compound & space group & system & theory & remark & result \\
\hline
dimerized 2×1 (100) surface of Si$_{0.5}$Ge$_{0.5}$ with one hydrogen atom chemisorbed on each dimer atom & - & band of the rock of CH3 bonded to N (mixed with the rock of CH3 bonded to C; the lower in wavenumber of 2 such; 6 modes per cell) at the reacting site after the step Si-H* + Hf(NEtMe)4 → Si-Hf(NEtMe)3* + HNEtMe, 1.2 nm² cell & rev-vdW-DF2 & one random arrangement of the alloy; the product may have lower forms & harmonic vibrational frequency (intensity-weighted average) 1077 cm⁻¹ \\
gaseous MnCp(CO)(CNMe)⁺ & - & sextet, cation of: carbonyl(cyclopentadienyl)(methyl isocyanide)manganese & r2SCAN-D4//ωB97X-D3(BJ) & a ground state's spin is unsure & ΔE$_{el}$(sextet → quartet) -0.51 eV \\
[Bi(H$_2$PO$_4$)$_2$(H$_2$O)$_4$]+ in aqueous media & - & distorted pentagonal pyramidal, singlet, ligand bound by 2 phosphoryl O, protonated at phosphoryl O ×4; ligand, in any protonation state: phosphate & ωB97M-V/SMD//B3LYP-D4 with no outer waters & - & IAO net charge q(Bi) 1.86 e; mean q$_{IAO}$ per H$_2$PO$_4$ ligand -0.65 e; average intrinsic atomic orbital (IAO) charge per coordinated water molecule 0.11 e; maximum hydrogen IAO charge 0.447 e \\
wurtzite AlN & P6$_3$mc & defect pair of a S-for-N substitution and a Sc-for-Al substitution, charge 0, spin 1/2, about Cs symmetry, nucleus: S with 3 Al at 2.19 Å and 1 Sc at 2.39 Å, part of the defect, 2.39 Å from the atom with the most spin & DD-PBE0 on HSE06 geometries & the isotropic part lacks core polarization & isotropic hyperfine parameter a for ³³S -11.8 MHz; dipolar part T of the ³³S hyperfine tensor (A∥ = A$_{iso}$ + 2T) -0.47 MHz \\
amorphous InGaZnO_x (In/Ga/Zn molar ratio 1/4/1) & - & O atom (bonded to 1 In, 2 Ga and 1 Zn at 1.98 to 2.22 Å), defect-free, quenched sample 4 & HSE06 on r2SCAN geometries & such values missed their lab check; a learned potential made the glass & ¹⁷O quadrupole coupling C_Q (eQV_zz/h) 3.40 MHz \\
metal–insulator–metal stack of o-Hf$_{0.5}$Zr$_{0.5}$O$_2$ and two W(001) contacts, enriched in oxygen by 6.0 atoms per nm² & - & O atom (bonded to 2 W at 2.03 to 2.45 Å and 2 Hf at 2.12 to 2.35 Å; 2.4 Å from the defect's centre; 1.7 Å into the orthorhombic Hf0.5Zr0.5O2 from the electrode's outer plane that the polarization points away from) at interstitial H (0.9 Å outside the electrode's outer plane that the polarization points away from) in a stack & PBEsol ΔSCF on r2SCAN geometries & atoms' shifts narrowly missed their lab check; one small model of the interface; the stack has a lower, rebuilt form; the shift's zero is unsure by a few tenths of an eV & O 1s core-level binding-energy shift relative to the mean line 3 to 5.5 Å from the metal in the defect-free orthorhombic Hf$_{0.5}$Zr$_{0.5}$O$_2$ -0.54 eV; initial-state part of the O 1s shift (relative to the mean line 3 to 5.5 Å from the metal in the orthorhombic Hf0.5Zr0.5O2 without the defect) 0.10 eV; final-state (screening) part of the O 1s shift (relative to the mean line 3 to 5.5 Å from the metal in the orthorhombic Hf0.5Zr0.5O2 without the defect) -0.64 eV \\
reaction SiCl* + H* → HCl* + Si* on Si-terminated tetragonal MoSi2(112) precovered with 14.5 O per nm² & - & 1.24 nm² cell & optB88-vdW//rev-vdW-DF2 & not checked against measurements; the surface itself rearranges; the layer rearranges into a higher form than its reference, and a lower one may exist; the layer has a lower arrangement that the search missed; may include a further rebuilding of the surface & reaction energy with each species adsorbed separately 1.96 eV \\
SiO2 & - & recoiling Si atom, α-quartz structure, bonded to 4 O, 180-atom cell at 0 K, kicked about 3° off [11-20], 56° from pointing at a bonded neighbour, on a line that passes 0.3 Å from the Si atom 4.9 Å ahead, one trajectory after a recoil of 42.8 eV & r2SCAN molecular dynamics & - & final number of oxygen vacancies (V_O) 0.00; final number of silicon vacancies (V_Si) 1; final N$_{int}$ + N$_{off}$-site + N$_{antisite}$ 6; number of atoms relocated to another lattice site of their own species 0.00; final displacement of the primary knock-on atom 3.8 angstrom \\
HfC & Fm-3m & Sb migration by the vacancy mechanism, on C's site, paired with a vacancy of C & RPBE on r2SCAN geometries & the same calculation in r2SCAN missed its lab check & extrinsic diffusion activation energy (fixed vacancy concentration) 3.43 eV \\
reaction AlH3(N(CH3)3)* → AlH3* + N(CH3)3* on Rh(111) precovered with 1.3 hfac per nm² & - & 1.57 nm² cell, hfac: hexafluoroacetylacetonate & harmonic transition-state theory on optB88-vdW//rev-vdW-DF2 & the same calculation in rev-vdW-DF2 missed its lab check on clean surfaces' barriers; only an estimate, as no saddle converged; may be too fast, as any rise to the separated fragments isn't counted & common logarithm of the reaction probability per surface collision from the gas phase at 300 °C, layer blocking not included 0.0 \\
dimerized Si(100) slab (2×1 reconstruction, one terminal H per dimer atom) & - & band of the bend of CH bonded to two C (mixed with the C-C stretch of CH bonded to two C; the 4th highest in wavenumber of 9 such; one mode per cell) at the reacting site after the step Si-H* + SiPh(OMe)3 → Si-SiPh(OMe)2* + MeOH, 1.2 nm² cell & GGA-PBEsol & not checked against measurements; the product may have lower forms; rough, from few k-points & sum of the two in-plane components of the infrared intensity per cell 3.7 km/mol \\
SiH$_2$I* dissociation to SiH$_2$* + I* on the Ti$_5$Si$_3$(0001) surface exposing both Si and Ti & - & - & RPBE//rev-vdW-DF2 & the program warned about an electronic state; a lower path, on which other bonds change too, may exist; a much lower path may exist; no saddle was found on the path & maximum energy along the proposed reaction path, relative to the adsorbed reactant 1.02 eV \\
t-phase ZrO$_2$ (space group P42/nmc) with 3.12 cation% La and 3.12 cation% V & - & stress-free, one quasi-random Zr30LaVO64 cell & r²SCAN & the same calculation in r2SCAN+rVV10 missed its lab check & energy above the polar orthorhombic phase (Pca2_1) -4.5 meV per formula unit \\
RuSi & Pm$\bar{3}$m & Ir diffusion via vacancies, on Ru's site, paired with a vacancy of Ru & r²SCAN & - & Q$_{Bader}$(Ir), lowest-energy state -1.58 e; μ(Ir) in the lowest-energy state 0 Bohr magnetons; relaxation volume in the lowest-energy state -4.2 Å^3; closest Ir-Si contact in the lowest-energy structure 2.50 angstrom; closest Ir-Ru contact in the lowest-energy structure 2.90 angstrom \\
amorphous In-Zn-O with In:Zn = 1:2 & - & In atom (bonded to 6 O at 2.09 to 2.30 Å), defect-free, quenched sample 4 & r²SCAN & such values missed their lab check, which had only other elements; a learned potential made the glass & ¹¹⁵In quadrupolar coupling constant C_Q -154 MHz; quadrupolar asymmetry parameter η$_Q$ 0.71 \\
HfO$_2$:Y (Pca2₁, 6.25% cation-site substitution, 1.56% of O sites vacant for charge balance) & - & (001) film at -1% biaxial strain, one quasi-random Hf30Y2O63 cell, uniform polarization reversal through the tetragonal structure & r2SCAN+rVV10 & this method missed its lab check; real films switch at far lower fields & E$_c$,int from the path's maximum slope, forward direction 15.0 MV/cm; intrinsic E$_c$ from the steepest slope of the path (backward) 13.0 MV/cm \\
monoclinic HfO$_2$ & - & defect pair of a S-for-O substitution and a Sr-for-Hf substitution, charge +1, spin 1/2, on the O site with 3 Hf at a mean 2.08 Å, about C1 symmetry, nucleus: O with 4 Hf at 2.12 to 2.28 Å, 2.8 Å from the atom with the most spin & PBEsol on HSE06 geometries & this charge is never the stable one & ¹⁷O Fermi contact term -4.15 MHz; axial component of the ¹⁷O hyperfine tensor, (A∥ − A$_{iso}$)/2 -2.39 MHz; ¹⁷O quadrupole coupling constant -0.95 MHz; N↑ − N↓ in the atom's Voronoi cell 0.016 electrons \\
h-BN & P6$_3$/mmc & defect pair of a Be-for-B substitution and the N vacancy, at the measured lattice, charge +2, atom: N with 2 B at 1.39 to 1.44 Å and 1 Be at 1.57 Å, 1.6 Å from the defect & r²SCAN & - & QTAIM atomic charge of N in the ground state -2.25 e; Bader charge difference Δq of N (defective minus pristine crystal) -0.03 e \\
ordered AlSb$_{0.125}$As$_{0.875}$ & F$\bar{4}$3m & H at an interstitial site, an ordered alloy & HSE & - & nearest-neighbor H-As distance (charge state +1) 1.57 angstrom; nearest-neighbor H-Al distance (charge state -1) 1.88 angstrom \\
bixbyite In$_2$O$_3$ & Ia$\bar{3}$ & defect pair of a Mo-for-In substitution and a N-for-O substitution, charge +2, C1 symmetry, local vibrational mode: the 4th highest of 4 found about its light atoms, mostly of atoms other than the defect's N, in a phonon gap & r²SCAN & - & fraction of the mode's kinetic energy on one O atom 2.85 Å from the defect N atom 0.23; kinetic energy fraction of the mode localized on an O atom near the defect 0.12; mode KE fraction on one Mo (1.75 Å from defect N) 0.10; proportion of the vibrational mode's kinetic energy localised on the nitrogen of the defect 0.04; fraction of the mode's kinetic energy on one O atom 2.73 Å from the defect N atom 0.02 \\
gaseous SbHF2 & - & name: difluorohydridoantimony & binary-encounter-Bethe (BEB) theory on G0W0 levels//ωB97X-D3(BJ) & not checked against measurements & total electron impact ionisation cross-section at 12 eV 0.109 Å²; total electron impact ionisation cross-section at 15 eV 0.499 Å²; total electron impact ionisation cross-section at 20 eV 1.79 Å²; total electron impact ionisation cross-section at 30 eV 3.90 Å²; total electron impact ionisation cross-section at 50 eV 5.80 Å²; total electron impact ionisation cross-section at 70 eV 6.42 Å² \\
the reaction NH3* → NH2* + H* on Mo(110) precovered with 3.6 PF3 per nm² & - & 1.12 nm² cell & rev-vdW-DF2 & - & breaking N-H bond distance at the TS 1.35 angstrom; magnitude of the imaginary vibrational wavenumber at the saddle point, slab kept rigid 1287 cm⁻¹; transition-state net Bader charge of the adsorbate -0.23 e; ZPE correction to the forward barrier -0.19 eV \\
β-Ga$_2$O$_3$ & C2/m & vanadium-for-Ga substitution, in its lowest form at each charge & HSE & not checked against measurements & relaxation volume for q = +1, E$_F$ at the VBM -1.0 Å^3; charge-state +1 relaxation volume, Fermi level pinned to the conduction band edge 6.5 Å^3 \\
hydroxylated hexagonal La$_2$O$_3$(0001) (10.0 OH/nm²) & - & surface O atom (bonded to H and 2 La, and to Ta of the adsorbate; donating an H bond to O; 0.1 Å above the adsorbate-free surface's top heavy atom) beside the adsorbed product of the step O-H* + Ta(NMe2)5 → O-Ta(NMe2)4* + HNMe2, coverage 0.83 per nm² & r2SCAN on r2SCAN+rVV10 geometries & one of several forms of this termination; the surface is metastable, as it has a lower form; the product may have lower forms; a little less sure, as it converged slowly & q$_{Bader}$(O) with the core hole (hole charge included) -0.87 e \\
interstitial O close to the interface of Al$_2$O$_3$ on the Ga-terminated (001) surface of GaAs & - & 1.0 Å into the amorphous Al2O3 from interface 2, the lower cation-terminated (001) face of GaAs against Al2O3, bonded to 1 Al + 2 Ga at charge +2, bonded to 1 Al + 2 Ga at charge -2 & HSE & one site in one model; shallow levels aren't counted; includes a wider rearrangement of the stack; the defect moves or rebonds away from this site; its depth differs with its charge & charge state with minimum formation energy at the GaAs VBM 2 e; most stable defect charge when the Fermi energy is at the bottom of the GaAs conduction band -2 e \\
ScF$_3$(100) surface at its five-coordinated site & - & reaction Sc* + 3 F* + 3 CF3COOH(g) → Sc vacancy + Sc(CF3COO)3(g) + 3 HF(g) at a top Sc atom (originally bonded to 5 F), 1.62 nm² cell & rev-vdW-DF2//r2SCAN+rVV10 & r2SCAN+rVV10 missed its lab check on which materials etch; includes a rearrangement of the surface; the vacancy's form may be peculiar to r2SCAN+rVV10 & energy of the overall reaction per atom removed 4.88 eV \\
Si(CH$_3$)(CHCH$_2$) on Al/Cu-terminated θ-CuAl$_2$(101) & - & - & optB88-vdW//rev-vdW-DF2 & the same calculation in rev-vdW-DF2 missed its lab check; the surface itself rearranges & ΔE$_f$ (vs. CH$_4$(g), SiH$_4$(g), H$_2$(g)) 2.32 eV \\
SiH$_2$I adsorbed on the PF$_3$-precovered Si-terminated Mo$_3$Si(110) surface (3.7 PF$_3$/nm²) & - & 1.35 nm² cell & r2SCAN+rVV10//rev-vdW-DF2 & the same calculation in rev-vdW-DF2 missed its lab check on clean surfaces & ΔE$_f$ (vs. SiH$_4$(g), HI(g), H$_2$(g)) -1.78 eV \\
gaseous NiCl2(tmeda) & - & name: dichloro(tetramethylethylenediamine)nickel & ωB97M-V//ωB97X-D3(BJ) & - & spin multiplicity of the ground state 3 \\
wurtzite GaN & - & defect pair of a Mn-for-Ga substitution and an O-for-N substitution, charge +1, spin 2, about Cs symmetry, nucleus: Mn with 3 N at 1.93 to 1.94 Å and 1 O at 2.15 Å, part of the defect and with the most spin & HSE & transition-metal guests' couplings missed their lab check; the orbital term is left out, and may be large & isotropic hyperfine constant a of ⁵⁵Mn -67.7 MHz; uniaxial hyperfine parameter b of manganese-55 (defined by A∥ = a + 2b) 22.2 MHz \\
zinc-blende GaP & - & defect pair of a Cd-for-Ga substitution and H at an interstitial site, charge -1, spin 1/2, about C3v symmetry, nucleus: Ga with 4 P at 2.36 to 2.37 Å, 2.97 Å from the atom with the most spin, mean of 3 alike & HSE & this charge is never the stable one; the isotropic part lacks core polarization & ⁶⁹Ga isotropic hyperfine coupling 33.5 MHz; dipolar hyperfine coupling T(⁶⁹Ga) (A∥ = A$_{iso}$ + 2T) 0.26 MHz \\
pristine platinum (111) substrate & - & Cl atom (in Cl3Si; bonded to Si; one of 2 alike) of reacted SiHCl3 (split into Cl3Si (on Pt) and H (on Pt)), coverage 0.94 per nm² & r2SCAN ΔSCF on r2SCAN+rVV10 geometries & not checked against measurements; other products may be lower & Cl 2p3/2 BE shift (after adding the work function of the surface without adsorbates, reference: Cl attached to Si in SiHCl$_3$ vapor) -2.02 eV; Cl 2p3/2 BE shift, initial-state part (adsorbate-free surface WF added, reference: Cl bonded to Si in gas-phase SiHCl$_3$) 0.21 eV; Cl 2p3/2 BE shift due to final-state effects, referenced to Cl bound to Si in SiHCl$_3$ vapor (WF of the adsorbate-free surface added to the BE) -2.23 eV \\